First-principles data

[transition-state theory on ωB97M-V//r2SCAN+rVV10] methylated amorphous SiO2 (a model of SiOCH), with 2.8 Si-CH3 and 1.4 OH per nm², bis(ethylcyclopentadienyl)ruthenium adsorbed on a full inhibitor layer of octylphosphonic acid (bound by OctPO3H2 + OH* → PC8H18O3* + H2O; 0.7 per nm²), 1.45 nm² cell (remark: not checked against measurements; one patch of a glass that a learned potential made; the slab may have a lower form; with estimated vibrations): Arrhenius activation energy of molecular desorption at 250 °C = 0.92 eV, common logarithm of k_des in s⁻¹ for the molecularly adsorbed species leaving intact at 150 °C = 7.3, common logarithm of k_des in s⁻¹ for the molecularly adsorbed species leaving intact at 250 °C = 9.4, common logarithm of k_des in s⁻¹ for the molecularly adsorbed species leaving intact at 350 °C = 10.8